DFT results

beta-Ga2O3 (C2/m), Hf on Ga's site next to a vacancy of Ga, on the Ga site with 4 O neighbours at a mean 1.84 Å and the Ga site with 4 O neighbours at a mean 1.84 Å, net spin 1 μB at charge -1 and 0 μB at charge -2, in a metastable form at charge -1 | HISS (remark: it has rearranged away from the named sites; one charge is never the lowest (negative U); such values missed their lab check) | emission width at 0 K (electron capture at charge -1) 0.61 eV
a Ga dangling bond (backed by three N) with added Cl near the interface of SiO2 on GaN(1-100), 0.6 Å into the GaN from interface 1 | r²SCAN (remark: one site in one model; the site was built around H, so may be tight; a lower structure may be missing; not checked against measurements) | binding energy (positive if bound) relative to a free Cl atom (charge +1 before and after) 0.68 eV | binding energy (positive if bound) relative to a free Cl atom (charge 0 before and after) 3.07 eV | binding energy (positive if bound) relative to a free Cl atom (Fermi level at the VBM of GaN) 0.90 eV | binding energy (positive if bound) relative to a free Cl atom (Fermi level at mid-gap of GaN) 2.08 eV | binding energy (positive if bound) relative to a free Cl atom (Fermi level at the CBM of GaN) 3.07 eV
inward migration of H at the Al3Ti(110) surface with Al termination, H coverage 10.0 nm⁻² (7 per cell), least strongly bound atom, lowest-energy adsorption site → lowest-energy subsurface site (depth ≤ 2.15 Å), others stay on the surface | r2SCAN+rVV10 on rescaled rev-vdW-DF2 geometries (remark: not checked against measurements) | overall barrier (without zero-point energy) 0.47 eV
complex of Al(CH2)(CH3)2 with NH3 produced in the gas-phase abstraction reaction between Al(CH3)3 and NH2, spin multiplicity 2 | r2SCAN-D4//ωB97X-D3(BJ) (remark: not checked against measurements) | enthalpy at 298 K relative to the separated reactants -133.3 kJ/mol
SiH2CH3* dissociation to SiHCH3* + H* on the Ti5Si3(0001) surface exposing both Si and Ti | optB88-vdW//rev-vdW-DF2 (remark: the same calculation in rev-vdW-DF2 missed its lab check; the program warned about an electronic state) | activation barrier from the adsorbed reactant 0.69 eV
the reaction Cu(Me-amd)* → Cu(CH3NC(CH3)NCH2)* + H* on Al-terminated θ-CuAl2(001) precovered with 2.2 Me-amd per nm², 1.83 nm² cell, Me-amd: N,N'-dimethylacetamidinate | optB88-vdW//rev-vdW-DF2 (remark: the same calculation in rev-vdW-DF2 missed its lab check on clean surfaces' barriers; the layer has a lower arrangement that the search missed; the surface itself rearranges; the layer rearranges into a higher form than its reference, and a lower one may exist; any barrier to entering the layer is left out) | energy of the transition state relative to the gas-phase reactant -2.45 eV
intermediate of the gas-phase silylation Ir(acac)(cod) + SiH2Cl2 → Ir(SiHCl2)(cod) + Hacac, singlet, whose only reacting bonds are the old Ir-O and the new Ir-Si; Hacac: acetylacetone (enol), acac: acetylacetonate, cod: 1,5-cyclooctadiene | ωB97X-D3(BJ) | Ir-O distance (bond that the reaction breaks) 2.07 Å | Ir-O Mayer bond order (bond that the reaction breaks) 0.79 | H-Si distance (bond that the reaction breaks) 2.56 Å | H-Si Mayer bond order (bond that the reaction breaks) 0.08 | Ir-Si distance (bond that the reaction forms) 2.31 Å | Ir-Si Mayer bond order (bond that the reaction forms) 0.88
monolayer of MgCl2 stacked on an identically oriented HfS2 monolayer in the AbC BcA arrangement, stacking listed bottom to top, anions in uppercase, layers strained to a common in-plane lattice constant | LDA (remark: not checked against measurements) | valence band maximum relative to the vacuum above -6.324 eV | conduction band minimum relative to the vacuum above -5.373 eV